Computed values

Au interstitial in a-TiB2 (geometry-optimized from the largest cavities, site average) was studied in r2SCAN (remark: not checked against measurements; a learned potential made the glass; the glass settled further at some sites), where its E_sol (ref. bulk Au) equals 0.99 eV.

Within r2SCAN ΔSCF on r2SCAN+rVV10 geometries, an O atom (in C12H28HfO4; bonded to C and Hf; one of 3 alike) of reacted Hf(OiPr)4 (split into C9H21HfO3 (on O) and C3H7O (on Si)) on amorphous SiO2 surface at a coverage of 4.1 Si-CH3 groups per nm² (θ = 0.34 nm⁻²) (remark: not checked against measurements; one small patch, and a learned potential made the glass; other products may be lower) is found to have a core-level O 1s binding-energy shift (relative to O bonded to C and Hf in gaseous Hf(OiPr)4) of -0.34 eV, an initial-state part of the O 1s shift (relative to O bonded to C and Hf in gaseous Hf(OiPr)4) of 0.23 eV and a final-state (screening) part of the O 1s shift (relative to O bonded to C and Hf in gaseous Hf(OiPr)4) of -0.57 eV.

Within r2SCAN, a Si-on-Hf substitution adjacent to Cu at an interstitial site in monoclinic HfO2 (charge -1, atom: O with 1 Si at 1.69 Å and 2 Hf at 2.09 to 2.15 Å, 1.7 Å from the defect) is found to have an O Bader charge q (ground state) of -1.49 e and a change in O Bader charge relative to the perfect crystal of -0.19 e.

the reaction CHCHCCHC* → CHCHCCH* + C* on Mo/Si-terminated tetragonal MoSi2(110) was studied in rev-vdW-DF2, where its breaking C–C bond length in the transition state equals 2.20 angstrom, its modulus of the imaginary harmonic frequency of the transition structure on a rigid slab equals 340 cm⁻¹, its total net Bader charge of the adsorbed species in the TS geometry equals -3.78 e and its ZPVE correction to the forward barrier height equals -0.07 eV.